formula	symmetry	system	method	remark	result
C14 Ru2Sc	-	r2SCAN structure	HSE06 + Boltzmann transport with a constant relaxation time	the same calculation in r2SCAN missed its lab check on Hall coefficients for a constant mean free path; a component's sign depends on the scattering that is assumed; so anisotropic that a polycrystal's value can lie far from the mean	ordinary weak-field Hall coefficient at 295 K (negative if electron-like) (field along a) 2.13 ×10⁻¹⁰ m³/C; ordinary weak-field Hall coefficient at 295 K (negative if electron-like) (field along c) 3.58 ×10⁻¹⁰ m³/C; ordinary weak-field Hall coefficient at 295 K (negative if electron-like) (averaged over directions) 2.62 ×10⁻¹⁰ m³/C
gamma titanium aluminide	-	-	PBEsol + Boltzmann transport with electron-phonon scattering	the same calculation in r2SCAN missed its lab check on Hall coefficients for a constant mean free path	ordinary weak-field Hall coefficient at 295 K (negative if electron-like) (field along a) -1.23 ×10⁻¹⁰ m³/C; ordinary weak-field Hall coefficient at 295 K (negative if electron-like) (field along c) -0.178 ×10⁻¹⁰ m³/C; ordinary weak-field Hall coefficient at 295 K (negative if electron-like) (averaged over directions) -0.881 ×10⁻¹⁰ m³/C; phonon-limited Hall mobility at 295 K (from the means over directions) 4.7 cm²/(V s)
Be2CaGe2	P4/nmm	r2SCAN structure	r2SCAN + Boltzmann transport with a constant mean free path	this method missed its lab check; so anisotropic that a polycrystal's value can lie far from the mean	ordinary weak-field Hall coefficient at 295 K (negative if electron-like) (field along a) 6.08 ×10⁻¹⁰ m³/C; ordinary weak-field Hall coefficient at 295 K (negative if electron-like) (field along c) 2.06 ×10⁻¹⁰ m³/C; ordinary weak-field Hall coefficient at 295 K (negative if electron-like) (averaged over directions) 4.74 ×10⁻¹⁰ m³/C
Li2MgPb	Fm-3m	r2SCAN structure	PBEsol + Boltzmann transport with a constant mean free path	the same calculation in r2SCAN missed its lab check; the mean Hall coefficient's sign depends on the scattering that is assumed	ordinary weak-field Hall coefficient at 295 K (negative if electron-like) 0.479 ×10⁻¹⁰ m³/C
AgTi2	I4/mmm	r2SCAN structure	LAK + Boltzmann transport with a constant mean free path	the same calculation in r2SCAN missed its lab check	ordinary weak-field Hall coefficient at 295 K (negative if electron-like) (field along a) 0.859 ×10⁻¹⁰ m³/C; ordinary weak-field Hall coefficient at 295 K (negative if electron-like) (field along c) 1.92 ×10⁻¹⁰ m³/C; ordinary weak-field Hall coefficient at 295 K (negative if electron-like) (averaged over directions) 1.21 ×10⁻¹⁰ m³/C
InMg3	R-3m	r2SCAN structure	LAK + Boltzmann transport with a constant relaxation time	the same calculation in r2SCAN missed its lab check on Hall coefficients for a constant mean free path	ordinary weak-field Hall coefficient at 295 K (negative if electron-like) (field along a) 1.48 ×10⁻¹⁰ m³/C; ordinary weak-field Hall coefficient at 295 K (negative if electron-like) (field along c) -0.547 ×10⁻¹⁰ m³/C; ordinary weak-field Hall coefficient at 295 K (negative if electron-like) (averaged over directions) 0.801 ×10⁻¹⁰ m³/C
D022 Ga3Nb	-	r2SCAN structure	PBEsol + Boltzmann transport with a constant relaxation time	the same calculation in r2SCAN missed its lab check on Hall coefficients for a constant mean free path	ordinary weak-field Hall coefficient at 295 K (negative if electron-like) (field along a) -22.5 ×10⁻¹⁰ m³/C; ordinary weak-field Hall coefficient at 295 K (negative if electron-like) (field along c) 37.3 ×10⁻¹⁰ m³/C; ordinary weak-field Hall coefficient at 295 K (negative if electron-like) (averaged over directions) -2.56 ×10⁻¹⁰ m³/C
YPtAl	Pnma	r2SCAN structure, axes b < a < c	r2SCAN + spin-orbit coupling + Boltzmann transport with a constant mean free path	the same calculation in r2SCAN missed its lab check; the mean Hall coefficient's sign depends on the scattering that is assumed	ordinary weak-field Hall coefficient at 295 K (negative if electron-like) (field along a) 0.544 ×10⁻¹⁰ m³/C; ordinary weak-field Hall coefficient at 295 K (negative if electron-like) (field along b) -2.56 ×10⁻¹⁰ m³/C; ordinary weak-field Hall coefficient at 295 K (negative if electron-like) (field along c) 1.47 ×10⁻¹⁰ m³/C; ordinary weak-field Hall coefficient at 295 K (negative if electron-like) (averaged over directions) -0.184 ×10⁻¹⁰ m³/C
Ni2SnZr2	P42/mnm	r2SCAN structure	HSE06 + Boltzmann transport with a constant relaxation time	the same calculation in r2SCAN missed its lab check on Hall coefficients for a constant mean free path; the mean Hall coefficient's sign depends on the scattering that is assumed	ordinary weak-field Hall coefficient at 295 K (negative if electron-like) (field along a) 7.09 ×10⁻¹⁰ m³/C; ordinary weak-field Hall coefficient at 295 K (negative if electron-like) (field along c) 18.7 ×10⁻¹⁰ m³/C; ordinary weak-field Hall coefficient at 295 K (negative if electron-like) (averaged over directions) 11.0 ×10⁻¹⁰ m³/C
Li2Pt	P6/mmm	r2SCAN structure	HSE06 + Boltzmann transport with a constant relaxation time	the same calculation in r2SCAN missed its lab check on Hall coefficients for a constant mean free path; the lattice has imaginary phonons at 295 K in one or more functionals; a component's sign depends on the scattering that is assumed; so anisotropic that a polycrystal's value can lie far from the mean	ordinary weak-field Hall coefficient at 295 K (negative if electron-like) (field along a) -1.17 ×10⁻¹⁰ m³/C; ordinary weak-field Hall coefficient at 295 K (negative if electron-like) (field along c) 0.425 ×10⁻¹⁰ m³/C; ordinary weak-field Hall coefficient at 295 K (negative if electron-like) (averaged over directions) -0.637 ×10⁻¹⁰ m³/C
Au3K2	Immm	r2SCAN structure, axes a < b < c	LAK + Boltzmann transport with a constant relaxation time	the same calculation in r2SCAN missed its lab check on Hall coefficients for a constant mean free path; a component's sign depends on the scattering that is assumed; so anisotropic that a polycrystal's value can lie far from the mean	ordinary weak-field Hall coefficient at 295 K (negative if electron-like) (field along a) -3.67 ×10⁻¹⁰ m³/C; ordinary weak-field Hall coefficient at 295 K (negative if electron-like) (field along b) -4.41 ×10⁻¹⁰ m³/C; ordinary weak-field Hall coefficient at 295 K (negative if electron-like) (field along c) -0.188 ×10⁻¹⁰ m³/C; ordinary weak-field Hall coefficient at 295 K (negative if electron-like) (averaged over directions) -2.76 ×10⁻¹⁰ m³/C
Li2PdSb	F-43m	-	r2SCAN + Boltzmann transport with electron-phonon scattering	this method missed its lab check on Hall coefficients for a constant mean free path	ordinary weak-field Hall coefficient at 295 K (negative if electron-like) 2.44 ×10⁻¹⁰ m³/C; phonon-limited Hall mobility at 295 K 17 cm²/(V s)
Cu2InLa2	P4/mbm	r2SCAN structure	LAK + Boltzmann transport with a constant mean free path	the same calculation in r2SCAN missed its lab check; the mean Hall coefficient's sign depends on the scattering that is assumed	ordinary weak-field Hall coefficient at 295 K (negative if electron-like) (field along a) 0.220 ×10⁻¹⁰ m³/C; ordinary weak-field Hall coefficient at 295 K (negative if electron-like) (field along c) 2.70 ×10⁻¹⁰ m³/C; ordinary weak-field Hall coefficient at 295 K (negative if electron-like) (averaged over directions) 1.05 ×10⁻¹⁰ m³/C
RhPb	P6/mmm	r2SCAN structure	HSE06 + Boltzmann transport with a constant mean free path	the same calculation in r2SCAN missed its lab check; so anisotropic that a polycrystal's value can lie far from the mean	ordinary weak-field Hall coefficient at 295 K (negative if electron-like) (field along a) 0.440 ×10⁻¹⁰ m³/C; ordinary weak-field Hall coefficient at 295 K (negative if electron-like) (field along c) -21.8 ×10⁻¹⁰ m³/C; ordinary weak-field Hall coefficient at 295 K (negative if electron-like) (averaged over directions) -6.98 ×10⁻¹⁰ m³/C
Rh6Sn4B	P63/mmc	r2SCAN structure	HSE06 + Boltzmann transport with a constant relaxation time	the same calculation in r2SCAN missed its lab check on Hall coefficients for a constant mean free path; a component's sign depends on the scattering that is assumed; so anisotropic that a polycrystal's value can lie far from the mean	ordinary weak-field Hall coefficient at 295 K (negative if electron-like) (field along a) 10.0 ×10⁻¹⁰ m³/C; ordinary weak-field Hall coefficient at 295 K (negative if electron-like) (field along c) -7.82 ×10⁻¹⁰ m³/C; ordinary weak-field Hall coefficient at 295 K (negative if electron-like) (averaged over directions) 4.08 ×10⁻¹⁰ m³/C
P2Pd2Sr	I4/mmm	r2SCAN structure	LAK + Boltzmann transport with a constant relaxation time	the same calculation in r2SCAN missed its lab check on Hall coefficients for a constant mean free path; the mean Hall coefficient's sign depends on the scattering that is assumed	ordinary weak-field Hall coefficient at 295 K (negative if electron-like) (field along a) -0.406 ×10⁻¹⁰ m³/C; ordinary weak-field Hall coefficient at 295 K (negative if electron-like) (field along c) 0.334 ×10⁻¹⁰ m³/C; ordinary weak-field Hall coefficient at 295 K (negative if electron-like) (averaged over directions) -0.160 ×10⁻¹⁰ m³/C
Chevrel-type CdMo6S8	-	r2SCAN structure	r2SCAN + Boltzmann transport with a constant mean free path	this method missed its lab check; the bands' parts of the mean Hall coefficient nearly cancel, so unequal scattering could change even its sign	ordinary weak-field Hall coefficient at 295 K (negative if electron-like) (field along a) 1.79 ×10⁻¹⁰ m³/C; ordinary weak-field Hall coefficient at 295 K (negative if electron-like) (field along c) -5.41 ×10⁻¹⁰ m³/C; ordinary weak-field Hall coefficient at 295 K (negative if electron-like) (averaged over directions) -0.608 ×10⁻¹⁰ m³/C
Cu3Au-type Ir3V	-	-	PBEsol + Boltzmann transport with electron-phonon scattering	the same calculation in r2SCAN missed its lab check on Hall coefficients for a constant mean free path	ordinary weak-field Hall coefficient at 295 K (negative if electron-like) 2.97 ×10⁻¹⁰ m³/C; phonon-limited Hall mobility at 295 K 27 cm²/(V s)
Ga2Ni3Y	P6/mmm	r2SCAN structure	PBEsol + Boltzmann transport with a constant mean free path	the same calculation in r2SCAN missed its lab check; the mean Hall coefficient's sign depends on the scattering that is assumed; so anisotropic that a polycrystal's value can lie far from the mean	ordinary weak-field Hall coefficient at 295 K (negative if electron-like) (field along a) -1.68 ×10⁻¹⁰ m³/C; ordinary weak-field Hall coefficient at 295 K (negative if electron-like) (field along c) -1.15 ×10⁻¹⁰ m³/C; ordinary weak-field Hall coefficient at 295 K (negative if electron-like) (averaged over directions) -1.50 ×10⁻¹⁰ m³/C
C15 Pt2Y	-	r2SCAN structure	LAK + Boltzmann transport with a constant relaxation time	the same calculation in r2SCAN missed its lab check on Hall coefficients for a constant mean free path	ordinary weak-field Hall coefficient at 295 K (negative if electron-like) 7.78 ×10⁻¹⁰ m³/C
PdSiTi	Pnma	r2SCAN structure, axes b < a < c	r2SCAN + Boltzmann transport with a constant relaxation time	this method missed its lab check on Hall coefficients for a constant mean free path; a component's sign depends on the scattering that is assumed	ordinary weak-field Hall coefficient at 295 K (negative if electron-like) (field along a) -29.9 ×10⁻¹⁰ m³/C; ordinary weak-field Hall coefficient at 295 K (negative if electron-like) (field along b) 57.1 ×10⁻¹⁰ m³/C; ordinary weak-field Hall coefficient at 295 K (negative if electron-like) (field along c) -11.2 ×10⁻¹⁰ m³/C; ordinary weak-field Hall coefficient at 295 K (negative if electron-like) (averaged over directions) 5.33 ×10⁻¹⁰ m³/C
Ga8Ir3Lu3	Immm	r2SCAN structure, axes a < b < c	r2SCAN + spin-orbit coupling + Boltzmann transport with a constant relaxation time	the same calculation in r2SCAN missed its lab check on Hall coefficients for a constant mean free path; the mean Hall coefficient's sign depends on the scattering that is assumed; so anisotropic that a polycrystal's value can lie far from the mean	ordinary weak-field Hall coefficient at 295 K (negative if electron-like) (field along a) -10.4 ×10⁻¹⁰ m³/C; ordinary weak-field Hall coefficient at 295 K (negative if electron-like) (field along b) -1.76 ×10⁻¹⁰ m³/C; ordinary weak-field Hall coefficient at 295 K (negative if electron-like) (field along c) -0.495 ×10⁻¹⁰ m³/C; ordinary weak-field Hall coefficient at 295 K (negative if electron-like) (averaged over directions) -4.22 ×10⁻¹⁰ m³/C
Mg3TiNi2	Fd-3m	r2SCAN structure	r2SCAN + Boltzmann transport with a constant relaxation time	this method missed its lab check on Hall coefficients for a constant mean free path	ordinary weak-field Hall coefficient at 295 K (negative if electron-like) 3.74 ×10⁻¹⁰ m³/C
MgZn2-type KPb2	-	r2SCAN structure	PBEsol + Boltzmann transport with a constant mean free path	the same calculation in r2SCAN missed its lab check	ordinary weak-field Hall coefficient at 295 K (negative if electron-like) (field along a) -2.79 ×10⁻¹⁰ m³/C; ordinary weak-field Hall coefficient at 295 K (negative if electron-like) (field along c) 1.83 ×10⁻¹⁰ m³/C; ordinary weak-field Hall coefficient at 295 K (negative if electron-like) (averaged over directions) -1.25 ×10⁻¹⁰ m³/C